According to GGA-PBE, B2 RbBr has an average electron effective mass of 0.33 m0.
At the GGA-PBE level, Sc₂CdHgIn₂C₄ (space group P4̄m2, tetragonal) (2 + 2 superlattice) shows a mass density of 6.445 g/cm^3, an average nearest-neighbor distance of 2.412 Å, a lattice parameter a of 3.941 Å, a unit cell dimension c of 22.58 Å, an average nearest-neighbor distance around Cd (CN = 10) of 2.664 Å and an average nearest-neighbor distance around Hg (CN = 10) of 2.680 Å.
At the GGA-PBE level, MnCoCuAl (space group P4mm, tetragonal) (remark: not the ground state) shows a net spin moment of 1.13 μ_B/atom.
According to vdW-DF-cx, Mg₃Sb₂As₄ (space group P4̄3m, cubic) has a mean atomic volume of 28.8 Å^3/atom.
According to r²SCAN, InGaPAs (space group Pmm2, orthorhombic) (3 + 3 superlattice) has an average nearest-neighbor distance around Ga (CN = 4) of 2.441 Å.
At the GGA-PBEsol level, WZ AlAs shows an orientationally averaged effective hole mass (harmonic average) of 0.285 m0.
According to GW (G₀W₀@PBEsol), ZnCdSeTe (space group Pmm2, orthorhombic) (1 + 1 superlattice) has a calculated band-gap energy of 1.24 eV.
At the GGA-PBEsol level, Li₂SrTaNbO₇ (space group P4/mmm, tetragonal) (2 + 2 superlattice) shows a formation enthalpy of -2.84 eV atom⁻¹.